Calculated properties

Q: What does MACE-MPA-0 (machine-learned potential) give for the (101) facet of tetragonal Al3 Zr5 (space group I4/mcm) (4.8 Å film)?
A: The surface energy is 1.58 J m-2.

Task: estimate the DFT-PBEsol result for the (10-10) facet of hexagonal Pt1 Ru4 (space group P63/mmc) (4.7 Å film).
Answer: surface energy 2.84 J m-2

Q: What does MACE-MPA-0 (machine-learned potential) give for the (001) facet of cubic La1 Rh1 Si1 (space group P213) (9.5 Å film)?
A: The surface energy is 1.18 J m-2.

Task: estimate the r2SCAN+D4+SOC result for the (11-20) facet of rhombohedral Ba2 Bi1 I1 (space group R-3m) (12.6 Å film) (remark: doubtful: it includes the strain energy of another functional's geometry).
Answer: surface energy 0.54 J m-2